With LDA, we obtain for anatase TiO2 with 2 Gd for Ti and 1 O vacancy in 12 formula units (lowest arrangement found, stress-free, space group P1, the ideal anatase cell's axes a ≤ b, single domain at 0 K and fixed strain) (remark: the same calculation in r2SCAN+rVV10 missed its lab check; the anatase cell is partly reconstructed) a secant permittivity along b between ±1 MV/cm of 27.9, an induced polarization along b at 1 MV/cm (stiffer sense) of 2.37 μC cm⁻², a stored energy density at 1 MV/cm along the b axis for the stiffer field polarity of 1.18 J/cm³, an induced polarization along b at 1 MV/cm for the field polarity with the larger response of 2.39 μC cm⁻² and an energy storage density at 1 MV/cm along b, in the softer direction of 1.19 J/cm³.
Calculations on layered hexagonal Al0.75Sc0.25N doped with 16.7 cat% La, held flat (pinned to the wurtzite polymorph's (0001) surface mesh, biaxial in-plane strain of -1%, cation disorder from a single Al28Sc12La8N48 SQS) with HSE06 on r2SCAN+rVV10 geometries (remark: not checked against measurements) yield a relative energy with respect to the wurtzite film of 347.9 meV per formula unit.
With RPBE//rev-vdW-DF2, we obtain for CH3CC* → CH3C* + C* on Ru/Si-terminated RuSi(110) (CsCl structure) (remark: not checked against measurements) a ΔE_rxn (species adsorbed separately) of 0.89 eV.
Calculations on V_O-Li_Zn in InGaZnO4 in P2/m, #10 (Ga and Zn ordered in rows, charge 0, spin 1/2, on the O site with 3 In and 1 Zn at a mean 2.12 Å, about Cs symmetry, nucleus: In with 5 O at 2.13 to 2.21 Å, 3.38 Å from the atom with the most spin, mean of 2 alike) with PBEsol on HSE06 geometries (remark: this charge is never the stable one; the isotropic part lacks core polarization) yield an isotropic hyperfine coupling constant a_iso for ¹¹⁵In of 913 MHz and a ¹¹⁵In anisotropic HF coupling A_aniso (A∥ = A_iso + 2A_aniso) of 20.6 MHz.
With harmonic transition-state theory on optB88-vdW//rev-vdW-DF2, we obtain for the dissociation of adsorbed Al(CH3CH(CH2)CH3)2Cl into adsorbed Al(CH3CH(CH2)CH3)2 and Cl on Al-terminated Al3Ti(110) (remark: the same calculation in rev-vdW-DF2 missed its lab check on barriers) a log10 of the forward rate constant in s⁻¹ at 200 °C of 8.8, a log10 of the forward rate constant in s⁻¹ at 300 °C of 9.5, a log10 of the forward rate constant in s⁻¹ at 400 °C of 9.9, a lg(k_rev/s⁻¹) at 300 °C, site-normalised, unit coverages of 9.2 and a reactive sticking coefficient at 300 °C (log10) of 0.0.
Calculations on a Zn atom (bonded to 5 O; to 4 O without the defect; 3.67 Å from the defect) at interstitial H (charge +1; as a hydroxyl; nearest metals Zn at 2.5 Å, Zn at 2.7 Å, Zn at 2.8 Å, In at 2.9 Å and Ga at 3.6 Å) in In-Ga-Zn oxide (amorphous, 4:2:3 metal atomic ratio) with LAK on r2SCAN geometries (remark: such values missed their lab check; a learned potential made the glass) yield a C_Q(⁶⁷Zn) of -25.6 MHz.
With transition-state theory with Eckart tunneling on r2SCAN-D4//ωB97X-D3(BJ), we obtain for the gas-phase ligand exchange Pt(CH3)2(cod) + SiH2Cl2 → Pt(CH3)(cod)Cl + SiH2ClCH3 (cod: 1,5-cyclooctadiene) (remark: not checked against measurements; part of the path wasn't followed, so the barrier may be higher) a log10 of the high-pressure-limit rate constant (cm³ molecule⁻¹ s⁻¹) at 100 °C of -33.3, a log10 of the high-pressure-limit rate constant (cm³ molecule⁻¹ s⁻¹) at 200 °C of -29.7, a log10 of the high-pressure-limit rate constant (cm³ molecule⁻¹ s⁻¹) at 300 °C of -27.3 and a log10 of the high-pressure-limit rate constant (cm³ molecule⁻¹ s⁻¹) at 400 °C of -25.6.
With PBE0-D3(BJ), we obtain for the gas-phase reaction Sn(NH2)(NMe2)3 → Sn(NH2)(NMe2)2 + NMe2 (remark: not checked against measurements) a reaction enthalpy for bond cleavage at 298 K of 214.9 kJ/mol and an entropy of reaction at 298 K and 1 bar of 197 J/(mol K).